According to r2SCAN meta-GGA, monoclinic Al3Mg3O2SSb3 (Cm) (remark: doubtful: the cell's symmetry or starting geometry may have kept it from a lower structure) has a density of states within about 0.4 eV of the Fermi level of 0.075 states/eV per atom.